Computed values

r2SCAN molecular dynamics predicts that the recoil ejection of F from the surface of H-terminated Si(100)-(2×1) (initially one H per dimer atom) with 5.1 H atoms per nm² replaced by F (outermost F coordinated to 1 Si of the surface, one run after a 6.846 eV kick straight out along the normal, lateral cell area 1.18 nm², 0 K) has a kinetic energy of the F along the normal (at 6.76 fs) of 5.19 eV, a kinetic energy of the F along the normal (at 14.92 fs) of 3.26 eV, a kinetic energy of the F along the normal (at 23.92 fs) of 2.02 eV, a kinetic energy of the F along the normal (at 35.92 fs) of 1.27 eV and a kinetic energy of the F along the normal (at 52.42 fs) of 0.84 eV.
r2SCAN molecular dynamics predicts that the recoil ejection of F from the surface of slab of Si0.5Ge0.5(100)-(2×1) with each dimer atom capped by a single H and HF subsequently added at an areal density of 4.9 nm⁻² (outermost F coordinated to 1 Si of the surface, one run after a 7.923 eV kick straight out along the normal, lateral cell area 1.22 nm², 0 K) has a kinetic energy of the F along the normal (at 6.27 fs) of 6.07 eV, a kinetic energy of the F along the normal (at 13.78 fs) of 3.89 eV, a kinetic energy of the F along the normal (at 22.68 fs) of 2.42 eV, a kinetic energy of the F along the normal (at 33.18 fs) of 1.60 eV, a kinetic energy of the F along the normal (at 46.68 fs) of 1.12 eV and a kinetic energy of the F along the normal (at 63.18 fs) of 0.84 eV.